First-principles data

I-covered Ru(0001) (1.0 I atoms per nm² on the terrace), etch step *Ru + *I → RuI(g) (the Ru is an adatom, and takes I from the terrace), 1.01 nm² surface cell; r2SCAN+rVV10 (remark: not checked against measurements); reaction energy excluding product desorption 0.44 eV
dissociation of adsorbed Si2H6 into adsorbed SiH3SiH2 and H on O-covered, Si-terminated tetragonal MoSi2(112) (7.3 O nm⁻²), surface cell area 1.24 nm²; RPBE//rev-vdW-DF2 (remark: not checked against measurements; the surface itself rearranges; the layer rearranges into a lower form than its reference; may include a further rebuilding of the surface); surface reaction energy ΔE, each adsorbate in its own cell -0.30 eV